Calculated properties

[r2SCAN+rVV10//rev-vdW-DF2] reaction RuCp2* → Ru(Cp)* + (Cp)* on Ru(10-15) precovered with 1.8 (Cp) per nm², supercell area of 1.69 nm² (remark: the same calculation in rev-vdW-DF2 missed its lab check on clean surfaces' barriers; the barrier may be too high, as the path starts above the reactants' lowest state): activation barrier from the adsorbed reactant = 0.68 eV, energy of the transition state relative to the gas-phase reactant = -1.76 eV
[optB88-vdW//rev-vdW-DF2] bond scission of adsorbed Mo(CH2CHCHCH2) that gives Mo(CH2CHCCH2)* and H* on molybdenum (110) (remark: the same calculation in rev-vdW-DF2 missed its lab check): activation barrier from the adsorbed reactant = 0.92 eV
[RPBE//rev-vdW-DF2] the reaction RhCp(CO)* → Rh(Cp)* + CO* on Rh(111) (remark: the top lies below the separated reactants or products): activation barrier from the adsorbed reactant = -0.41 eV
[rev-vdW-DF2] the reaction Ir(EtCp)(chd)* → Ir(cyclo[CH2CHCHCHCHCH])(EtCp)* + H* on Ir(211), chd: 1,3-cyclohexadiene (remark: this method missed its lab check; DFT didn't follow the whole path): activation barrier from the adsorbed reactant = 0.13 eV, energy of the transition state relative to the gas-phase reactant = -4.84 eV
[optB88-vdW//rev-vdW-DF2] elementary step CH2NH2* + * → CH2* + NH2* on Al-terminated Al3Ta(110) (remark: the same calculation in rev-vdW-DF2 missed its lab check): activation barrier from the adsorbed reactant = 1.49 eV